First-principles data

Crystal  Space group  Case  Functional  Result
Ca2Rh3P  R-3m  neutral P vacancy, 24-atom cell  DFT (r2SCAN)  electronic density of states near the Fermi level (within about 0.4 eV) 0.470 states/eV per atom
Au₆PdTi  C2/m, monoclinic  Zn_Pd, 1/4 substitution  DFT (PBEsol)  electronic density of states near the Fermi level (within about 0.4 eV) 0.558 states/eV per atom
RhTi₂  I4/mmm, tetragonal  Zn_Rh, 1/9 substitution  TM  electronic density of states near the Fermi level (within about 0.4 eV) 0.642 states/eV per atom
F₈InPd₂  C2/m, monoclinic  -  r2SCAN+SOC  electronic density of states near the Fermi level (within about 0.4 eV) 0.226 states/eV per atom
AlLa₂Pt₄Si₃  C222, orthorhombic  -  BLYP  electronic density of states near the Fermi level (within about 0.4 eV) 0.551 states/eV per atom
Sr6AgCu  P-31c  -  DFT (PBEsol)  electronic density of states near the Fermi level (within about 0.4 eV) 0.940 states/eV per atom
IrLa₃Pt  C2/m, monoclinic  -  rev-vdW-DF2  electronic density of states near the Fermi level (within about 0.4 eV) 0.726 states/eV per atom
AuCuNi₂  I-4m2, tetragonal  neutral v_Au, supercell of 32 atoms  N12  electronic density of states near the Fermi level (within about 0.4 eV) 1.437 states/eV per atom; spin polarisation near the Fermi level -22.92 %; net magnetic moment of the simulation cell (spin only) 3.574 Bohr magnetons; largest local spin magnetic moment μ_spin 0.270 Bohr magnetons
AsSbSc₂  R-3m, rhombohedral  Sn_Sb, 1/7 substitution  mTASK  electronic density of states near the Fermi level (within about 0.4 eV) 0.167 states/eV per atom
Mo₂Re₂S₇Se  Pm, monoclinic  neutral v_Mo (next to 5 S and 1 Se), supercell of 24 atoms  r2SCAN+D3(BJ)-ATM  electronic density of states near the Fermi level (within about 0.4 eV) 0.459 states/eV per atom
Al₂CuPt  Fm-3m, cubic  -  WC  electronic density of states near the Fermi level (within about 0.4 eV) 0.215 states/eV per atom
CoNi₆RuSi₈  Pm, monoclinic  -  HSE12s  electronic density of states near the Fermi level (within about 0.4 eV) 0.168 states/eV per atom
AgScZn₂  F-43m, cubic  -  HSEsol  electronic density of states near the Fermi level (within about 0.4 eV) 0.333 states/eV per atom
Al₂AsB₆P₂Sb₅  Cm, monoclinic  -  DFT (r2SCAN)  electronic density of states near the Fermi level (within about 0.4 eV) 0.096 states/eV per atom
Mg5PtZn4  P4/mmm  neutral Pt-on-Zn antisite (8-fold site), 40-atom cell  DFT (r2SCAN)  electronic density of states near the Fermi level (within about 0.4 eV) 0.287 states/eV per atom
BCPd₆  P312, trigonal  -  LAK  electronic density of states near the Fermi level (within about 0.4 eV) 0.382 states/eV per atom